{"formula": "gaseous Rh(CO)", "case": "name: carbonylrhodium", "xc": "ωB97M-V//ωB97X-D3(BJ)", "Rh 5s share of the extra electron's orbital in the relaxed anion [%]": 52, "Rh 4d share of the extra electron's orbital in the relaxed anion [%]": 43, "root-mean-square radius of the extra electron's orbital in the relaxed anion [Å]": 1.9}
{"formula": "gaseous Rh(EtCp)", "case": "name: (ethylcyclopentadienyl)rhodium", "xc": "ωB97M-V//ωB97X-D3(BJ)", "Rh 5s share of the extra electron's orbital in the relaxed anion [%]": 84, "share of the extra electron's orbital in the relaxed anion that lies outside the free atoms' occupied shells [%]": 12, "root-mean-square radius of the extra electron's orbital in the relaxed anion [Å]": 2.5}
{"formula": "gaseous Rh(NO)", "case": "name: nitrosylrhodium", "xc": "ωB97M-V//ωB97X-D3(BJ)", "Rh 5s share of the extra electron's orbital in the relaxed anion [%]": 65, "N 2p share of the extra electron's orbital in the relaxed anion [%]": 6, "Rh 4d share of the extra electron's orbital in the relaxed anion [%]": 4, "share of the extra electron's orbital in the relaxed anion that lies outside the free atoms' occupied shells [%]": 17, "root-mean-square radius of the extra electron's orbital in the relaxed anion [Å]": 2.4}